Q: What does r2SCAN on r2SCAN+rVV10 geometries give for 2H-WS₂ (space group P63/mmc) with Nb replacing 3.12% of the W atoms (5.7×10²⁰ cm⁻³) (bulk layered material, ordered neutral dopants, lattice constants fixed at pristine r2SCAN+rVV10 values, SOC neglected) (remark: the same calculation in HSE06 missed its lab check)?
A: The m_opt (pristine host, rigid-band model, equal hole density) is 0.765 mₑ and the rigid-band unscreened plasma energy of the pristine host at equal hole density is 1.02 eV.

Task: estimate the RPBE result for the bcc-Nb Σ25(534) STGB with tilt axis [112̄] (remark: not checked against measurements; may depend on the cell's size).
Answer: work of separation 3.43 J/m^2

Q: What does r²SCAN give for zincblende GaN with 41.7% Lu cation substitution (stress-free, Ga₂₈Lu₂₀N₄₈ SQS supercell, one configuration) (remark: not checked against measurements)?
A: The energy above the wurtzite phase is 73.4 meV per formula unit.

Task: estimate the binary-encounter-Bethe (BEB) theory on Hartree-Fock orbitals with an ωB97M-V threshold result for gaseous nBu (name: butyl radical) (remark: not checked against measurements).
Answer: electron ionization (EI) cross-section peak energy 74 eV

Q: What does HSE06 on r2SCAN geometries give for an In atom (bonded to 6 O; 3.13 Å from the defect) at interstitial H (charge -1; as a hydroxyl; nearest metals Ga at 2.3 Å, Zn at 2.5 Å, Zn at 2.6 Å, In at 3.0 Å and Zn at 3.1 Å) in amorphous InGaZnO₄ cooled from the melt at 3 K/ps (remark: such values missed their lab check, which had only other elements; a learned potential made the glass; it may ionize in a larger cell; metals trap two of the electrons, and in HSE06 such forms are almost never as stable as charge +1)?
A: The ¹¹⁵In quadrupolar coupling constant C_Q is 173 MHz.

Task: estimate the PBE0-D3(BJ)/SMD//B3LYP-D4 result for the wet-etch reaction in which liquid water breaks the Si-Si bond of silicon modeled as a SiH(OH)₂-SiH₃ cluster (direct reaction in pure water with 3 more waters included explicitly, no intermediate adduct) (remark: this method missed its lab check; the change with temperature is unreliable).
Answer: log10 k (Eyring, per bond, k in s⁻¹, 80 °C, pure water) -2.0 and log10 k (Eyring, per bond, k in s⁻¹, 160 °C, pure water) -0.9

Task: estimate the a collision-limit estimate on CCSD(T)//PBE0-D3(BJ) result for the gas-phase reaction BCl2(NHMe) → BCl2 + NHMe (remark: not checked against measurements).
Answer: log10 of the upper-bound first-order rate constant (s⁻¹) in the high-pressure limit at 200 °C -40.7, log10 of the upper-bound first-order rate constant (s⁻¹) in the high-pressure limit at 300 °C -30.2 and log10 of the upper-bound first-order rate constant (s⁻¹) in the high-pressure limit at 400 °C -22.9

Task: estimate the RPBE//rev-vdW-DF2 result for the Al(C₂H₅)₃F* + TiF₃* ⟶ Al(C₂H₅)₂F* + Ti(C₂H₅)F₃* step at the Al-terminated γ-TiAl (110) slab (remark: this method puts whole depositions too far uphill; may include the slab's own magnetism).
Answer: ΔE of reaction with adsorbates at infinite separation -0.59 eV